We ran DFT (PBEsol) on a cadmium dopant on an indium site in Cu3Au-type InNi3 (1/8 substitution) and found that its ΔE_sub is 0.87 eV.
We ran MACE-MPA-0 (machine-learned potential) on Ta substituting for V in VRh3 [Pm-3m] (1 in 8) and found that its ΔE_sub is -0.72 eV.